crystal & case & theory & remark & log10(rate on NiSi(010) / rate on SiO2) at 150 °C & log10(rate on NiSi(010) / rate on SiO2) at 250 °C & log10(rate on NiSi(010) / rate on SiO2) at 350 °C \\
\hline
bare NiSi(010), in the setting Pnma, whose b is the shortest axis versus amorphous SiO2 with 4.1 OH per nm² & initial uptake of HfCl4 after the inhibitor aniline (100 Pa; a full layer wherever it stays), P_prec = 10 Pa & transition-state theory on rev-vdW-DF2//r2SCAN+rVV10 (no better than guessing on published processes) & this method missed its lab check on sticking probabilities; first steps on ideal surfaces, not a film's selectivity; one patch of a glass that a learned potential made; the slab has a lower form; this approach missed its lab check on selectivity; uptake on NiSi(010) is rough & -17.5 & -14.7 & -12.5 \\